Computed values

DFT (PBEsol) gives a (010) slab of niobium nickel arsenide Nb2NiAs [P21/m] (5.4 Å film) a work function of 4.02 eV.

r2SCAN meta-GGA predicts that the (11-20) surface of TiTaNb2C3 [R3m] (4.7 Å film) has a work function of 3.71 eV.

DFT (PBEsol) predicts that a (11-20) slab of strontium nickel silicide SrNiSi2 [R3m] (9.7 Å film) has a work function of 3.43 eV.

r2SCAN meta-GGA gives a (001)-oriented slab of Ru-Co compound Ru2Co3 (about 13 Å thick ({110} on the underlying cubic axes)) (remark: doubtful) a work function of 4.36 eV.

r2SCAN meta-GGA predicts that an atomically thin sheet of WNbS3Se (remark: doubtful) has a work function of 5.99 eV.

DFT (PBEsol) gives a (10-10) slab of Y-Ir-Ga compound Y2Ir3Ga [P63/mmc] (9.5 Å film) a work function of 3.53 eV.

DFT (PBEsol) gives a (10-11) slab of Co-Ni compound Co2Ni3 [R-3m] (8.4 Å film) a work function of 4.76 eV.

r2SCAN meta-GGA predicts that a (110) slab of Y-Mn-Au compound YMnAu4 [P4/mmm] (7.5 Å film) has a work function of 4.05 eV.

r²SCAN+SOC predicts that a (110) slab of Sc-Zr-Ru-In compound ScZrRuIn [P4mm] (6.8 Å film) has a work function of 4.09 eV.

rMS-RPBEl gives a (001) slab of In-Sn compound In8Sn [I4/mmm] (5.0 Å film) a work function of 4.06 eV.

HSE06 hybrid DFT gives a (110) slab of Nb-Pd compound NbPd [P4/mmm] (11.8 Å film) a work function of 4.14 eV.

r2SCAN meta-GGA predicts that the (11-20) surface of Sc4Pd2NiZn [R-3m] (11.5 Å film) has a work function of 3.55 eV.

HSE06 hybrid DFT gives the (110) surface of Fe4IrAl5 [P4/mmm] (8.2 Å film) (remark: doubtful) a work function of 4.65 eV.

r2SCAN meta-GGA gives a (010)-oriented slab of Hf-Zr-In compound Hf2ZrIn3 (about 13 Å thick ({110} on the underlying tetragonal axes)) a work function of 3.98 eV.

DFT (PBEsol) gives a (110) slab of hafnium zinc oxide Hf3ZnO [Cmcm] (9.6 Å film) a work function of 3.75 eV.

mBEEF gives an atomically thin sheet of zirconium tantalum selenide Zr3TaSe8 a work function of 5.33 eV.